Simulation summary

[r2SCAN with spin–orbit coupling + Boltzmann transport with a constant mean free path] HfVP in Pnma, after r2SCAN structural relaxation, unit cell with b < a < c (remark: not checked against measurements): transverse orbital magnetoresistance Δρ/ρ at Bλ = 100 T nm (averaged over three axes) = 3.8 %, transverse orbital magnetoresistance Δρ/ρ at Bλ = 1000 T nm (averaged over three axes) = 110 %, orbital magnetoresistance with field parallel to current (average of three axes, B times mean free path = 100 T nm) = 1.2 %, orbital magnetoresistance with field parallel to current (average of three axes, B times mean free path = 1000 T nm) = 23 %
[DFT (PBEsol)] Zn-Ti co-doped wurtzite GaN with 8.33% Zn and 8.33% Ti on the cation sites, σ = 0, Ga40Zn4Ti4N48 SQS (one configuration), homogeneous P reversal, wurtzite → h-BN-like → inverted wurtzite (remark: not checked against measurements): ferroelectric switching barrier = 353.1 meV per formula unit, total energy change on polarization reversal with the dopant configuration frozen = 1.3 meV per formula unit, Ps = ΔP/2 along the c axis = 131.6 μC/cm²
[RPBE//r2SCAN+rVV10] otherwise H-covered 4H-SiC(0001) with bilayer steps, reaction H(g) + Cl* → HCl(g) (abstraction by a radical) at a surface C atom at a step's edge, a neighbouring C bears H, 2.62 nm² cell (remark: not checked against measurements): ΔE_ads before reaction (negative if bound) = 0.10 eV, reaction energy ΔE, separated reactants → separated products = -1.82 eV, energy change from separated reactants to products still adsorbed on the surface = -1.70 eV, energy required to desorb the gaseous product = -0.11 eV
[DFT (r2SCAN)] Mn at the Σ5 (210)[001] symmetric tilt grain boundary in bcc Mo, one solute atom per 0.89 nm² (remark: not checked against measurements; the fracture surfaces are metastable): solute energy at the most stable free-surface site on either side of the fracture, relative to substitutional solution in bulk Mo (negative = segregates) = -1.39 eV
[ωB97M-V//ωB97X-D3(BJ)] C2F5⁺ formation via neutral loss of CH2OH from C2F5CH2OH⁺ in the gas phase, parent molecule: 2,2,3,3,3-pentafluoro-1-propanol (remark: not checked against measurements): E_diss at 0 K = 2.27 eV
[CCSD(T)//ωB97X-D3(BJ)] dipolar dissociation (DD) channel e⁻ + MoOF4 → O⁻ + [MoF4]⁺ + e⁻ (gas phase) (remark: not checked against measurements; some of this molecule's thresholds have a large triples correction): thermodynamic energy threshold E_thr at 0 K = 14.14 eV
[DFT (LDA)] (101) symmetric tilt grain boundary about the [010] axis in θ-CuAl2, with Co replacing Al, areal solute density 1.08 atoms/nm² (remark: a lower structure of the clean boundary exists; the functionals differ on the solute's moment): magnetic moment of the Co impurity = 0.00 μ_B
[DFT (r2SCAN)] amorphous Ga-Zn oxide (Ga:Zn = 1:5), Zn atom (neighbours O at 1.84, 1.85 and 1.93 Å; nearest metal Zn at 2.78 Å; 4.46 Å from the defect) at an O vacancy (charge +1; the missing O was bonded to 5 Zn; nearest metals Zn at 2.2 Å, Zn at 2.2 Å, Zn at 2.3 Å, Zn at 2.4 Å and Zn at 2.7 Å) (remark: a learned potential made the glass; it may ionize in a larger cell; this form is never the stable one in HSE06): integrated s spin density within the atom's PAW sphere = 0.003 electrons, spin-up minus spin-down p occupancy of the atom's PAW sphere = 0.003 electrons, local d spin magnetization in the PAW sphere = 0.003 electrons
[DFT (PBEsol)] zinc blende AlN with Yb on 25% of the cation sites, stress-free, one quasi-random Al36Yb12N48 cell (remark: the same calculation in HSE06 missed its lab check; 4f levels left out): calculated band gap (counting any defect levels) = 2.8 eV
[HSE06-D3(BJ)//r2SCAN+rVV10] otherwise Cl-covered Ge(001)-2×1, reaction SiHCl3(g) → SiHCl2* + Cl* (dissociative adsorption) at the two atoms of one dimer (bare Ge and bare Ge), 2.56 nm² cell (remark: r2SCAN+rVV10 missed its lab check on barriers): activation energy from the adsorbed state = 0.70 eV, ΔE‡ measured from the infinitely separated reactants = -0.12 eV, backward reaction barrier = 1.39 eV, energetic span δE, max(Ej − Ei) with state j after state i = 0.70 eV
[hybrid DFT (HSE06)] tungstenite (WS2) in P6_3/mmc, Si at an interstitial site (remark: a lower state may be missing; this method missed its lab check): E(+1/+2) - E_VBM = 0.86 eV, E_CBM - E(+1/+2) = 0.73 eV
[DFT (PBEsol)] AgNbO3 (perovskite), space group P21/c, zero stress, pseudocubic axes with a ≤ b ≤ c (remark: not checked against measurements): average bond angle at the anions bridging octahedra = 157.1 °, maximum deviation from 90° of the angles between lattice vectors = 1.4 °
[HSE06 on r2SCAN geometries] amorphous InGaZnO4 quenched at 270 K/ps, Ga atom (bonded to 4 O; 3.12 Å from the defect) at an O vacancy holding two H (charge 0; as two H on metals; the missing O was bonded to 2 In and 2 Zn; nearest metals Zn at 1.8 Å, Zn at 2.0 Å, In at 2.2 Å, Ga at 3.4 Å and Ga at 3.5 Å) (remark: such values missed their lab check; a learned potential made the glass; includes a lasting rearrangement of the glass): ⁷¹Ga C_Q = 15.9 MHz
[B2GP-PLYP-D3(BJ)//ωB97X-D3(BJ)] the gas-phase dissociative ionization e⁻ + 2-C4F8 → CF3CFCF⁺ (rearranged) + CF3 + 2 e⁻, parent molecule: (E)-octafluoro-2-butene (remark: this method's mean absolute error is over its lab check's limit): thermodynamic energy threshold E_thr at 0 K = 11.72 eV
[transition-state theory on r2SCAN+rVV10] dried amorphous SiO2 surface exposing strained Si sites (free OH density 1.4 nm⁻²), reaction SiCl4 → SiCl3* + Cl* (opening one of the surface's Si-O bonds), in-plane cell area 1.45 nm², pressure of the gas 10 Pa (remark: this method missed its lab check on sticking probabilities; one patch of a glass that a learned potential made; the product can fall back, so it assumes a further step that takes 1 s; the slab has a lower form): log10 of the net rate per site in s⁻¹ at 150 °C, ignoring competing reactions = -2.1, log10 of the net rate per site in s⁻¹ at 250 °C, ignoring competing reactions = -1.7, log10 of the net rate per site in s⁻¹ at 350 °C, ignoring competing reactions = -2.1, log10 of the net rate per site in s⁻¹ at 450 °C, ignoring competing reactions = -3.4
[harmonic transition-state theory on r2SCAN+rVV10//rev-vdW-DF2] elementary step SiH4* → SiH3* + H* on the Si termination of tetragonal MoSi2(112) at 14.5 nm⁻² F precoverage, 1.24 nm² surface supercell (remark: the same calculation in rev-vdW-DF2 missed its lab check on clean surfaces' barriers; the layer has a lower arrangement that the search missed; the barrier may be too high, as the path starts above the reactants' lowest state; the saddle has no imaginary mode on a rigid slab; the surface itself rearranges; the layer rearranges into a higher form than its reference, and a lower one may exist; may include a further rebuilding of the surface): log10 of the reactive sticking probability at 300 °C, assuming no blocking by the layer = -10.0
[DFT (r2SCAN)] TiSi2 in Fddd, N migration by the interstitial mechanism, with a the shortest axis and c the longest, at the highest saddle for diffusion within the (001) plane, N next to 3 Si and 2 Ti: vibrational quantum of N for the lower of two modes orthogonal to the reaction coordinate (rigid host) = 60 meV, upper local-mode energy ħω_⊥ of nitrogen transverse to the path (frozen host) = 93 meV
[optB88-vdW//rev-vdW-DF2] Si-terminated NiSi2(111) with an adsorbed B atom (remark: the same calculation in rev-vdW-DF2 missed its lab check): formation energy relative to BH3(g) and H2(g) = 0.56 eV
[r2SCAN+rVV10] hydroxylated m-HfO2(-111) (2.3 terminal OH and 2.3 μ-OH per nm²), band of the skeletal bend at Mo bonded to five C and O (mixed with the skeletal bend at C bonded to Mo and O; skeletal bend at O bonded to C and Hf; the 2nd highest in wavenumber of 3 such; 2 modes per cell) at the reacting site after the step Mo(CO)6 → Mo(CO)5* + CO, 1.3 nm² supercell (remark: the product may have lower forms): proportion of the band due to the named motion = 47 %
[r2SCAN+rVV10//rev-vdW-DF2] reaction Ru(acac)2* + O* → Ru(acac)* + CH3C(O)2CHC(CH3)O* on Ru(0001), acac: acetylacetonate (remark: this method puts whole depositions too far uphill): energy change of the surface reaction, each species adsorbed on its own = 1.56 eV
[harmonic transition-state theory on r2SCAN+rVV10//rev-vdW-DF2] surface step CH3N(CH3)CH2C(CH3)O* + O* → CH3N(CH3)CH2C(CH2)O* + OH* on the (111) face of copper (remark: the same calculation in rev-vdW-DF2 missed its lab check on barriers; a lower minimum lies just before the saddle): log10(kf/s⁻¹) at 200 °C, per site at unit coverages = 11.6, log10(kf/s⁻¹) at 300 °C, per site at unit coverages = 11.6, log10(kf/s⁻¹) at 400 °C, per site at unit coverages = 11.6
[r2SCAN-D4//ωB97X-D3(BJ)] the gas-phase dissociative ionization e⁻ + Si2H6 → Si2H5 + H⁺ + 2 e⁻ (remark: not checked against measurements): thermodynamic energy threshold E_thr at 0 K = 17.19 eV
[DFT (LDA)] 4-layer stack of InSe in AbbA BccB CaaC AccA stacking, stacking order: bottom → top, anions: uppercase (remark: not checked against measurements): vdW gap d_vdW between layers 1 and 2 from the bottom (atomic plane to atomic plane) = 2.866 Å, vdW gap d_vdW between layers 2 and 3 from the bottom (atomic plane to atomic plane) = 2.868 Å, vdW gap d_vdW between layers 3 and 4 from the bottom (atomic plane to atomic plane) = 2.950 Å
[DFT (r2SCAN)] In-doped SiGe (F-43m, 3.7×10²⁰ cm⁻³, 1.56% of Ge sites substituted), ordered alloy supercell, periodic charge-neutral doping, pristine r2SCAN lattice constants, SOC not included (remark: not checked against measurements): doped-to-undoped band velocity ratio at the Fermi surface, corrected for supercell band folding = 0.95, Bloch character of the unfolded band at the Fermi energy = 83 %, In-projected weight of the band at EF = 5.3 %, pre-doping band weight on the replaced atom at EF = 0.9 %